{"compound": "MgZnSnO₄", "space_group": "Imma, #74", "system": "+3% biaxial strain in the (001) plane", "method": "PBEsol", "unit-cell edge length a [Å]": 6.235, "lattice constant b [Å]": 6.425, "cell parameter along the c axis [Å]": 8.360, "ρ_calc [g/cc]": 5.402, "⟨dNN⟩ [Å]": 2.039, "shortest bond length from Zn to its first coordination sphere [Å]": 2.124}